[RPBE] NiSi2 [Fm-3m], added Ge atom, having taken the site of one Si, which it pushed off (remark: not checked against measurements; a lower pair with a displaced host atom isn't counted; the real crystal may never be dilute in its defects; may not be converged with the cell's size): E_f − E_f,min for Ge sites, Ni-rich limit bounded by zero native defect formation energy = 3.55 eV, E_f − E_f,min for Ge sites, Si-rich limit bounded by zero native defect formation energy = 2.90 eV, ΔEf relative to the most stable Ge site (midpoint chemical potentials) = 3.22 eV